First-principles data

La5Pt2 (space group C2/c, monoclinic); r2SCAN; mean atoms-in-molecules (AIM) charge on La 0.89 e; mean atoms-in-molecules (AIM) charge on Pt -2.22 e
TbAg(C2O4)(SO4)·H2O (space group C2/m, monoclinic); r²SCAN+rVV10; mean atoms-in-molecules (AIM) charge on Ag 0.71 e; mean atoms-in-molecules (AIM) charge on Tb 2.35 e; mean atoms-in-molecules (AIM) charge on H 0.65 e; mean atoms-in-molecules (AIM) charge on C 1.76 e; mean atoms-in-molecules (AIM) charge on S 4.11 e; mean atoms-in-molecules (AIM) charge on O -1.33 e
CaY2Te4 (space group Cmcm); r²SCAN+rVV10; mean atoms-in-molecules (AIM) charge on Ca 1.50 e; mean atoms-in-molecules (AIM) charge on Y 1.87 e; mean atoms-in-molecules (AIM) charge on Te -1.31 e
Gd6Mg23C (space group Fm-3m); r2SCAN; mean atoms-in-molecules (AIM) charge on Gd 1.16 e; mean atoms-in-molecules (AIM) charge on C -2.26 e
Cs2Co3RhF12 (space group C2/m, monoclinic); r²SCAN+U; mean atoms-in-molecules (AIM) charge on Cs 0.95 e; mean atoms-in-molecules (AIM) charge on Co 1.71 e; mean atoms-in-molecules (AIM) charge on Rh 1.72 e; mean atoms-in-molecules (AIM) charge on F -0.73 e
La2CdIrO6 (space group P21/c); r2SCAN; mean atoms-in-molecules (AIM) charge on La 2.16 e; mean atoms-in-molecules (AIM) charge on Cd 1.29 e; mean atoms-in-molecules (AIM) charge on Ir 1.71 e; mean atoms-in-molecules (AIM) charge on O -1.22 e
HfNi5As (space group P4/mmm, tetragonal); r2SCAN; mean atoms-in-molecules (AIM) charge on Hf 1.62 e; mean atoms-in-molecules (AIM) charge on Ni -0.27 e; mean atoms-in-molecules (AIM) charge on As -0.28 e
YFe6Si6 (space group P6/mmm, hexagonal); r2SCAN; mean atoms-in-molecules (AIM) charge on Y 1.56 e; mean atoms-in-molecules (AIM) charge on Fe 0.00 e; mean atoms-in-molecules (AIM) charge on Si -0.26 e
Sc2RuAl (space group Fm-3m, cubic); r2SCAN; mean atoms-in-molecules (AIM) charge on Sc 1.46 e; mean atoms-in-molecules (AIM) charge on Ru -2.11 e; mean atoms-in-molecules (AIM) charge on Al -0.81 e
NbCrB (space group Pnma, orthorhombic); r2SCAN; mean atoms-in-molecules (AIM) charge on Nb 1.12 e; mean atoms-in-molecules (AIM) charge on Cr 0.33 e; mean atoms-in-molecules (AIM) charge on B -1.45 e
Sc6Rh7Ga16 (space group Fm-3m, cubic); r2SCAN; mean atoms-in-molecules (AIM) charge on Sc 1.50 e; mean atoms-in-molecules (AIM) charge on Rh -1.21 e; mean atoms-in-molecules (AIM) charge on Ga -0.03 e
Cs2AgF4 (space group I4/mmm, tetragonal); r2SCAN; mean atoms-in-molecules (AIM) charge on Cs 0.91 e; mean atoms-in-molecules (AIM) charge on Ag 1.20 e; mean atoms-in-molecules (AIM) charge on F -0.76 e
Ba3BiZr2O9 (space group P-3m1, trigonal); r2SCAN; mean atoms-in-molecules (AIM) charge on Ba 1.59 e; mean atoms-in-molecules (AIM) charge on Bi 2.20 e; mean atoms-in-molecules (AIM) charge on Zr 2.64 e; mean atoms-in-molecules (AIM) charge on O -1.36 e
Rh3AgZn4 (space group P4/mmm, tetragonal); r2SCAN; mean atoms-in-molecules (AIM) charge on Rh -0.54 e; mean atoms-in-molecules (AIM) charge on Ag -0.14 e; mean atoms-in-molecules (AIM) charge on Zn 0.44 e
C17H20ClN (space group P21); r²SCAN+rVV10; mean atoms-in-molecules (AIM) charge on C 0.04 e; mean atoms-in-molecules (AIM) charge on H 0.04 e; mean atoms-in-molecules (AIM) charge on N -1.07 e; mean atoms-in-molecules (AIM) charge on Cl -0.34 e
MgP6N12H4 (space group Cmce, orthorhombic); r2SCAN; mean atoms-in-molecules (AIM) charge on Mg 1.76 e; mean atoms-in-molecules (AIM) charge on P 3.66 e; mean atoms-in-molecules (AIM) charge on N -2.13 e; mean atoms-in-molecules (AIM) charge on H 0.46 e